Computed values

- Co2 Li1 O10 P3 (space group P2_1/m, monoclinic): r2SCAN+U shifted to the HSE06 gap direct optical absorption onset E_onset at 1 μm⁻¹ 4.98 eV, calculated E_onset − E_g 0.30 eV, direct optical absorption onset E_onset at 10 μm⁻¹ 7.16 eV, α at 589 nm (direct transitions only) 0.00 per μm, ideal solar conversion efficiency of a 0.5 micron thick PV cell without phonon-assisted absorption 0.0 %
- rubidium hypophosphite (space group Pnma, orthorhombic): r2SCAN shifted to the HSE06 gap direct optical absorption onset E_onset at 1 μm⁻¹ 6.99 eV, calculated E_onset − E_g 0.21 eV, direct optical absorption onset E_onset at 10 μm⁻¹ 7.46 eV, α at 589 nm (direct transitions only) 0.00 per μm, ideal solar conversion efficiency of a 0.5 micron thick PV cell without phonon-assisted absorption 0.0 %
- molybdenum trioxide (space group Pc, monoclinic): r2SCAN shifted to the HSE06 gap direct optical absorption onset E_onset at 1 μm⁻¹ 3.75 eV, calculated E_onset − E_g 0.22 eV, direct optical absorption onset E_onset at 10 μm⁻¹ 4.42 eV, α at 589 nm (direct transitions only) 0.00 per μm, ideal solar conversion efficiency of a 0.5 micron thick PV cell without phonon-assisted absorption 0.5 %
- C2H10CrN2O4 (space group P2_12_12_1, orthorhombic): r2SCAN+U+rVV10 shifted to the HSE06 gap direct optical absorption onset E_onset at 1 μm⁻¹ 4.77 eV, calculated E_onset − E_g 0.01 eV, direct optical absorption onset E_onset at 10 μm⁻¹ 4.78 eV, α at 589 nm (direct transitions only) 0.00 per μm, ideal solar conversion efficiency of a 0.5 micron thick PV cell without phonon-assisted absorption 0.0 %
- BiScIn2O6 (space group R3): r2SCAN shifted to the HSE06 gap with spin–orbit coupling direct optical absorption onset E_onset at 1 μm⁻¹ 3.57 eV, calculated E_onset − E_g 0.00 eV, direct optical absorption onset E_onset at 10 μm⁻¹ 3.77 eV, α at 589 nm (direct transitions only) 0.00 per μm, ideal solar conversion efficiency of a 0.5 micron thick PV cell without phonon-assisted absorption 1.0 %
- H2 La1 Np1 O6 (space group P-1, triclinic): r2SCAN shifted to the HSE06 gap direct optical absorption onset E_onset at 1 μm⁻¹ 3.48 eV, calculated E_onset − E_g 0.23 eV, direct optical absorption onset E_onset at 10 μm⁻¹ 4.34 eV, α at 589 nm (direct transitions only) 0.00 per μm, ideal solar conversion efficiency of a 0.5 micron thick PV cell without phonon-assisted absorption 1.2 %
- (NO2)RuF6 (space group Cmmm): r2SCAN+rVV10 shifted to the HSE06 gap direct optical absorption onset E_onset at 1 μm⁻¹ 3.86 eV, calculated E_onset − E_g 0.00 eV, direct optical absorption onset E_onset at 10 μm⁻¹ 3.93 eV, α at 589 nm (direct transitions only) 0.00 per μm, ideal solar conversion efficiency of a 0.5 micron thick PV cell without phonon-assisted absorption 0.1 %
- F5 Lu1 Pb1 (space group C2/c, monoclinic): r2SCAN shifted to the HSE06 gap direct optical absorption onset E_onset at 1 μm⁻¹ 6.76 eV, calculated E_onset − E_g 0.24 eV, direct optical absorption onset E_onset at 10 μm⁻¹ 7.00 eV, α at 589 nm (direct transitions only) 0.00 per μm, ideal solar conversion efficiency of a 0.5 micron thick PV cell without phonon-assisted absorption 0.0 %
- silver yttrium molybdate (space group I-4m2, tetragonal): r2SCAN shifted to the HSE06 gap direct optical absorption onset E_onset at 1 μm⁻¹ 3.94 eV, calculated E_onset − E_g 0.67 eV, direct optical absorption onset E_onset at 10 μm⁻¹ 4.47 eV, α at 589 nm (direct transitions only) 0.00 per μm, ideal solar conversion efficiency of a 0.5 micron thick PV cell without phonon-assisted absorption 0.1 %
- Ba2PrSbO6 (space group R-3): r2SCAN shifted to the HSE06 gap (remark: 4f levels left out) direct optical absorption onset E_onset at 1 μm⁻¹ 6.28 eV, calculated E_onset − E_g 0.57 eV, direct optical absorption onset E_onset at 10 μm⁻¹ 6.55 eV, α at 589 nm (direct transitions only) 0.00 per μm, ideal solar conversion efficiency of a 0.5 micron thick PV cell without phonon-assisted absorption 0.0 %
- Am1 Bi1 O8 V2 (space group I-4m2, tetragonal): r2SCAN shifted to the HSE06 gap direct optical absorption onset E_onset at 1 μm⁻¹ 3.36 eV, calculated E_onset − E_g 0.11 eV, direct optical absorption onset E_onset at 10 μm⁻¹ 4.96 eV, α at 589 nm (direct transitions only) 0.00 per μm, ideal solar conversion efficiency of a 0.5 micron thick PV cell without phonon-assisted absorption 1.0 %
- Ag1 F5 Ge1 (space group C2/c, monoclinic): r2SCAN shifted to the HSE06 gap direct optical absorption onset E_onset at 1 μm⁻¹ 4.70 eV, calculated E_onset − E_g 0.58 eV, direct optical absorption onset E_onset at 10 μm⁻¹ 7.37 eV, α at 589 nm (direct transitions only) 0.00 per μm, ideal solar conversion efficiency of a 0.5 micron thick PV cell without phonon-assisted absorption 0.0 %
- Cs1 La2 Li1 O4 (space group Cmcm, orthorhombic): r2SCAN shifted to the HSE06 gap direct optical absorption onset E_onset at 1 μm⁻¹ 4.97 eV, calculated E_onset − E_g 0.39 eV, direct optical absorption onset E_onset at 10 μm⁻¹ 5.50 eV, α at 589 nm (direct transitions only) 0.00 per μm, ideal solar conversion efficiency of a 0.5 micron thick PV cell without phonon-assisted absorption 0.0 %
- Cl2 F3 Rb5 (space group C2/m, monoclinic): r2SCAN+rVV10 shifted to the HSE06 gap direct optical absorption onset E_onset at 1 μm⁻¹ 6.68 eV, calculated E_onset − E_g 0.11 eV, direct optical absorption onset E_onset at 10 μm⁻¹ 7.65 eV, α at 589 nm (direct transitions only) 0.00 per μm, ideal solar conversion efficiency of a 0.5 micron thick PV cell without phonon-assisted absorption 0.0 %
- H3 Rb1 Se1 (space group Pmc2_1, orthorhombic): r2SCAN+rVV10 shifted to the HSE06 gap direct optical absorption onset E_onset at 1 μm⁻¹ 4.58 eV, calculated E_onset − E_g 0.25 eV, direct optical absorption onset E_onset at 10 μm⁻¹ 4.84 eV, α at 589 nm (direct transitions only) 0.00 per μm, ideal solar conversion efficiency of a 0.5 micron thick PV cell without phonon-assisted absorption 0.0 %
- Cs2 Se3 Si1 (space group C2/m, monoclinic): r2SCAN+rVV10 shifted to the HSE06 gap direct optical absorption onset E_onset at 1 μm⁻¹ 3.58 eV, calculated E_onset − E_g 0.42 eV, direct optical absorption onset E_onset at 10 μm⁻¹ 4.14 eV, α at 589 nm (direct transitions only) 0.00 per μm, ideal solar conversion efficiency of a 0.5 micron thick PV cell without phonon-assisted absorption 1.0 %
- Fe3 Ni2 O24 P6 Sb1 (space group R3, rhombohedral): r2SCAN+U shifted to the HSE06 gap direct optical absorption onset E_onset at 1 μm⁻¹ 4.16 eV, calculated E_onset − E_g 0.03 eV, direct optical absorption onset E_onset at 10 μm⁻¹ 4.42 eV, α at 589 nm (direct transitions only) 0.00 per μm, ideal solar conversion efficiency of a 0.5 micron thick PV cell without phonon-assisted absorption 0.0 %
- Co1 Cu1 F4 (space group I4/mcm, tetragonal): r2SCAN+U shifted to the HSE06 gap direct optical absorption onset E_onset at 1 μm⁻¹ 5.34 eV, calculated E_onset − E_g 1.46 eV, direct optical absorption onset E_onset at 10 μm⁻¹ 6.97 eV, α at 589 nm (direct transitions only) 0.00 per μm, ideal solar conversion efficiency of a 0.5 micron thick PV cell without phonon-assisted absorption 0.0 %
- F6 H6 Hf1 O2 (space group C2/c, monoclinic): r2SCAN+rVV10 shifted to the HSE06 gap direct optical absorption onset E_onset at 1 μm⁻¹ 9.63 eV, calculated E_onset − E_g 0.00 eV, direct optical absorption onset E_onset at 10 μm⁻¹ 9.99 eV, α at 589 nm (direct transitions only) 0.00 per μm, ideal solar conversion efficiency of a 0.5 micron thick PV cell without phonon-assisted absorption 0.0 %
- lanthanum beryllate (space group C2/c, monoclinic): r2SCAN shifted to the HSE06 gap direct optical absorption onset E_onset at 1 μm⁻¹ 5.84 eV, calculated E_onset − E_g 0.17 eV, direct optical absorption onset E_onset at 10 μm⁻¹ 6.41 eV, α at 589 nm (direct transitions only) 0.00 per μm, ideal solar conversion efficiency of a 0.5 micron thick PV cell without phonon-assisted absorption 0.0 %
- Cu2 H3 K1 (space group Cmcm, orthorhombic): r2SCAN shifted to the HSE06 gap direct optical absorption onset E_onset at 1 μm⁻¹ 3.00 eV, calculated E_onset − E_g 0.34 eV, direct optical absorption onset E_onset at 10 μm⁻¹ 3.18 eV, α at 589 nm (direct transitions only) 0.00 per μm, ideal solar conversion efficiency of a 0.5 micron thick PV cell without phonon-assisted absorption 3.9 %
- Ge1 Ni1 O6 Sc2 (space group R3, rhombohedral): r2SCAN+U shifted to the HSE06 gap direct optical absorption onset E_onset at 1 μm⁻¹ 5.42 eV, calculated E_onset − E_g 0.05 eV, direct optical absorption onset E_onset at 10 μm⁻¹ 5.94 eV, α at 589 nm (direct transitions only) 0.00 per μm, ideal solar conversion efficiency of a 0.5 micron thick PV cell without phonon-assisted absorption 0.0 %
- Mg1 O6 Pa2 (space group Pnnm, orthorhombic): r2SCAN shifted to the HSE06 gap direct optical absorption onset E_onset at 1 μm⁻¹ 4.98 eV, calculated E_onset − E_g 0.27 eV, direct optical absorption onset E_onset at 10 μm⁻¹ 5.31 eV, α at 589 nm (direct transitions only) 0.00 per μm, ideal solar conversion efficiency of a 0.5 micron thick PV cell without phonon-assisted absorption 0.0 %
- C18H24N4O8S2 (space group P-1): r2SCAN+rVV10 shifted to the HSE06 gap direct optical absorption onset E_onset at 1 μm⁻¹ 4.09 eV, calculated E_onset − E_g 0.03 eV, direct optical absorption onset E_onset at 10 μm⁻¹ 4.09 eV, α at 589 nm (direct transitions only) 0.00 per μm, ideal solar conversion efficiency of a 0.5 micron thick PV cell without phonon-assisted absorption 0.0 %